First-principles data

formula, space group, functional, states at the Fermi level [per eV per atom]
Sc4Ni3C5, C2/m, r²SCAN, 0.37
Bi3Zr5S, #193, r²SCAN, 0.46
Co6TiZr5, #12, r²SCAN, 0.49
Al4GaZn4, #139, r²SCAN, 0.36
alpha-Sm, R-3m, r²SCAN, 1.07
GaAg3Ca4, #123, r²SCAN, 0.66
TaSc4N5, #71, r²SCAN, 0.17
PtIr4Rh4, #139, r²SCAN, 1.15
PdPtCu4, Cmcm, r²SCAN, 0.30
Ga8FeDy2, #123, r²SCAN, 0.32
Y3Nb2Al9, Immm, r²SCAN, 0.46
NbTaSi4, #12, r²SCAN, 0.27
Pd4Au3Zn2, C2/m, r²SCAN, 0.27
Al3Pd2La5, #63, r²SCAN, 0.76
Rh6CrMg5, #71, r²SCAN, 0.48
Sr2Sc2Sn2O, I4/mmm, r²SCAN, 0.051